| Compound | Space group | Case | Functional | Remark | Result |
|---|---|---|---|---|---|
| m-HfO₂ | - | cobalt at an interstitial site, total magnetic moment 1 μB for q = -2 and 0 μB for q = -3 | r²SCAN | one charge is never the lowest (negative U); may be a broken-symmetry spin state; such values missed their lab check | relaxation energy in charge state -2, from the equilibrium geometry of charge state -3 0.84 eV; Huang-Rhys parameter for charge state -2, from the relaxed geometry of charge state -3 28; energy of the effective phonon mode at charge -2, 1D configuration coordinate for the -2/-3 transition 23 meV; relaxation energy in charge state -3, from the equilibrium geometry of charge state -2 0.82 eV; Huang-Rhys parameter for charge state -3, from the relaxed geometry of charge state -2 26; energy of the effective phonon mode at charge -3, 1D configuration coordinate for the -2/-3 transition 24 meV |
| beta-Si₃N₄ | P6₃/m | silicon-site gallium, total magnetic moment 1 μB for q = 0 and 0 μB for q = -1 | HISS | such values missed their lab check | relaxation energy in charge state 0, from the equilibrium geometry of charge state -1 0.90 eV; Huang-Rhys parameter for charge state 0, from the relaxed geometry of charge state -1 14; energy of the effective phonon mode at charge 0, 1D configuration coordinate for the 0/-1 transition 56 meV; relaxation energy in charge state -1, from the equilibrium geometry of charge state 0 1.04 eV; Huang-Rhys parameter for charge state -1, from the relaxed geometry of charge state 0 14; energy of the effective phonon mode at charge -1, 1D configuration coordinate for the 0/-1 transition 65 meV |
| Si | - | defect pair of hydrogen at an interstitial site and substitutional antimony, total magnetic moment 0 μB for q = +2 and 1 μB for q = +1 | r²SCAN | one charge is never the lowest (negative U); the pair isn't bound at some charges; such values missed their lab check | relaxation energy in charge state +2, from the equilibrium geometry of charge state +1 0.05 eV; Huang-Rhys parameter for charge state +2, from the relaxed geometry of charge state +1 1.7; energy of the effective phonon mode at charge +2, 1D configuration coordinate for the +2/+1 transition 27 meV; relaxation energy in charge state +1, from the equilibrium geometry of charge state +2 0.05 eV; Huang-Rhys parameter for charge state +1, from the relaxed geometry of charge state +2 1.7; energy of the effective phonon mode at charge +1, 1D configuration coordinate for the +2/+1 transition 29 meV |